1. C14H8N6O4Pb (space group P21212): r²SCAN+rVV10 modulus of rigidity 9.9 GPa, Young's modulus of elasticity 26.8 GPa, Poisson ratio 0.36, mass per unit volume 2.75 g/cm3, bulk modulus (K) 24.4 GPa, AU 7.6